Ag1 Pt4 Y1 [F-43m], constrained to the CaPt4Ag lattice / GGA-PBEsol / density of states within about 0.2 eV of the Fermi level: 0.684 states/eV per atom
N5 Sc4 Zr1 [I4/m] / HSE / density of states within about 0.2 eV of the Fermi level: 0.123 states/eV per atom
Ca1 O6 Sr1 V1 Zr1 [F-43m] / TPSS / density of states within about 0.2 eV of the Fermi level: 0.310 states/eV per atom / spin polarisation near the Fermi level: 99.30 % / largest spin moment on one atom: 0.904 μB
Ca1 In1 N1 Sr1 [Cmcm] / r²SCAN+SOC / density of states within about 0.2 eV of the Fermi level: 0.287 states/eV per atom
Ca2NiAu3Ga4 [P-4m2], +3.6% biaxial strain in the (100) plane, other dimensions held / WC / density of states within about 0.2 eV of the Fermi level: 0.483 states/eV per atom
Al5 Mo1 Rh4 [P4/mmm] / LDA (VWN) / density of states within about 0.2 eV of the Fermi level: 0.535 states/eV per atom / largest spin moment on one atom: 0.008 μB
Nb1 Se4 Te2 V2 [P3m1], FM ordering / LDA / density of states within about 0.2 eV of the Fermi level: 0.956 states/eV per atom / spin polarisation near the Fermi level: -17.09 % / largest spin moment on one atom: 0.740 μB
Al4 As1 N2 P1 [R3m] / r²SCAN / density of states within about 0.2 eV of the Fermi level: 0.076 states/eV per atom
AsO2 (arsenic dioxide) [I4_1/amd] / r²SCAN / density of states within about 0.2 eV of the Fermi level: 0.290 states/eV per atom
Cu4 Pt1 Sr1 [P-6m2] / HSE / density of states within about 0.2 eV of the Fermi level: 0.205 states/eV per atom
Zr3S4Te2 [P3m1] / MS0 / density of states within about 0.2 eV of the Fermi level: 0.223 states/eV per atom
Si3Ru2C2N3 [R3m], at 16 GPa / r²SCAN+rVV10 / density of states within about 0.2 eV of the Fermi level: 0.356 states/eV per atom